Calculated properties

| Crystal | Symmetry | System | Theory | Number of unpaired electrons in the +1 charge state | Number of unpaired electrons in the 0 charge state | Local magnetic moment on the Ce atom in charge state 0, within its PAW sphere [μB] |
|---|---|---|---|---|---|---|
| zinc blende GaP | F-43m, cubic | Ce replacing Ga (Ce_{Ga}) | r²SCAN | 0.0 | 1 | 0.95 |